Simulation summary

crystal	case	functional	remark	ΔΔE_TS (covered − clean, each vs. gas phase) [eV]
HCOOH* → CHOH* + O* on Cp-precovered Mo(321) (2.4 Cp/nm²)	surface cell area 1.67 nm²	r2SCAN+rVV10//rev-vdW-DF2	the same calculation in rev-vdW-DF2 missed its lab check on clean surfaces' barriers; the layer has a lower arrangement that the search missed; the clean surface's cell may differ in width	-0.04
CH₃CH₂I* → C₂H₅* + I* on EtCp-precovered Ru(0001) (1.9 EtCp/nm²)	surface cell area 1.59 nm²	optB88-vdW//rev-vdW-DF2	the same calculation in rev-vdW-DF2 missed its lab check on clean surfaces' barriers; the clean surface's cell may differ in width; further bonds break past the saddle	0.16
the reaction RhCl(PF3)2* → Rh(PF3)2* + Cl* on Rh(211) precovered with 5.6 Al per nm²	1.78 nm² cell	rev-vdW-DF2	this method missed its lab check on clean surfaces' barriers; the clean surface's value is doubtful	0.29